Ga5Al2As2Sb5 (space group P1), neutral Ga vacancy (site 2 of 5), 28-atom cell, from the pure elements by DFT (PBEsol) → defect formation energy 2.45 eV
monoclinic Rb3KAg2P2 (space group Pm, monoclinic), neutral K on the Rb site (site 1 of 3), 32-site supercell, all Δμ = 0 relative to the elemental phases by DFT (PBEsol) → defect formation energy -0.05 eV
Ca2ScPd3As4 (space group P-4m2), neutral As vacancy (site 2 of 3), 40-atom cell, from the pure elements by DFT (PBEsol) → defect formation energy 0.76 eV
Sr$_{2}$Ir$_{3}$AgGe$_{4}$ (space group C222), neutral iridium-site vacancy (V$_{Ir}$) (4-fold site), 30-atom supercell, elemental reference states by PET-MAD-S 1.6 (machine-learned potential) → defect formation energy 0.46 eV
TiHfCN (space group P4/mmm), neutral carbon-site vacancy (V$_{C}$), 32-atom supercell, elemental reference states by MACE-MPA-0 (machine-learned potential) → defect formation energy 1.51 eV
Mo$_{3}$S$_{3}$I (space group R$\bar{3}$), neutral molybdenum-site vacancy (V$_{Mo}$), 28-atom supercell, elemental reference states by r2SCAN+SOC (remark: doubtful: it includes the strain energy of another functional's geometry) → defect formation energy 2.27 eV
YCd$_{2}$SbO$_{6}$ (space group R3), neutral antimony-site vacancy (V$_{Sb}$), 40-atom supercell, elemental reference states by DFT (PBEsol) → defect formation energy 13.57 eV
Mg$_{2}$LaSi$_{2}$ (space group P4/mmm), neutral silicon interstitial (Si$_{i}$), 40-atom supercell, elemental reference states by MACE-MPA-0 (machine-learned potential) → defect formation energy 2.18 eV
ZnVAlO$_{4}$ (space group Imma), neutral vanadium on the aluminum site, 28-atom supercell, elemental reference states by DFT (PBEsol) → defect formation energy 1.85 eV
Pt9CuSn2 (space group P4/mmm), neutral O interstitial, 24-atom cell, from the pure elements by hybrid DFT (HSE06) (remark: doubtful: it includes the strain energy of another functional's geometry) → defect formation energy 1.92 eV
ordered Sr$_{0.25}$Ca$_{0.75}$Ag (space group Pmm2), neutral silver-site vacancy (V$_{Ag}$) (next to 2 Ag, 5 Ca and 2 Sr), 32-atom supercell, elemental reference states by hybrid DFT (HSE06) (remark: doubtful: it includes the strain energy of another functional's geometry) → defect formation energy 0.72 eV
Cs$_{2}$Hg$_{3}$Ge$_{2}$S$_{8}$ (space group P$\bar{1}$), neutral hydrogen in an interstitial position (H$_{i}$), 30-atom supercell, elemental reference states by DFT (PBEsol) → defect formation energy 1.15 eV